First-principles data

Task: estimate the HSE06 on r2SCAN geometries result for an O atom (bonded to 3 Ga at 1.86 to 1.91 Å) (the lower in coupling of 2 such) in a-GaZnO (Ga:Zn = 5:1) (quenched sample no. 3, free of defects) (remark: such values missed their lab check; a learned potential made the glass).
Answer: C_Q(¹⁷O) 5.96 MHz

Q: What does HSE06 on r2SCAN geometries give for an O atom (bonded to 1 In and 3 Zn; 3.60 Å from the defect) at an O vacancy holding two H (charge 0; as one H on metal and a hydroxyl; the missing O was bonded to 2 In and 1 Ga; nearest metals Ga at 1.9 Å, In at 2.3 Å, In at 2.5 Å, Zn at 3.2 Å and Zn at 3.8 Å) in amorphous In-Ga-Zn oxide (In:Ga:Zn = 5:1:6) (remark: such values missed their lab check; a learned potential made the glass; it may ionize in a larger cell)?
A: The C_Q(¹⁷O) is 3.69 MHz.

Task: estimate the HSE06 on r2SCAN geometries result for an O atom (bonded to 3 In and 1 Ga; 3.24 Å from the defect) at interstitial H (charge +1; as a hydroxyl; nearest metals Ga at 2.3 Å, In at 2.7 Å, In at 2.7 Å, In at 2.9 Å and In at 2.9 Å) in amorphous oxide with a metal composition of In:Ga:Zn = 3:1:2 (remark: such values missed their lab check; a learned potential made the glass; includes a lasting rearrangement of the glass).
Answer: C_Q(¹⁷O) 2.63 MHz

Task: estimate the HSE06 on r2SCAN geometries result for an O atom (bonded to 1 In and 2 Ga; 2.69 Å from the defect) at interstitial H (charge -1; as H on metal; nearest metals Ga at 1.5 Å, Ga at 1.9 Å, Ga at 2.8 Å, In at 3.0 Å and Ga at 3.1 Å) in a-InGaO (In:Ga = 1:2) (remark: such values missed their lab check; a learned potential made the glass; usually not the lowest form at this charge).
Answer: C_Q(¹⁷O) 5.38 MHz